compound; space group; method; result
SmAu4Tl2; I4/mmm; r²SCAN; "D_calc 14.49 g/cm³; electronic DOS g(E_F) 0.36 per eV per atom"
AsFeLaN; P4/nmm, No. 129; r²SCAN; "D_calc 5.99 g/cm³; atomization energy per atom 4.81 eV per atom; electronic DOS g(E_F) 0.605 per eV per atom"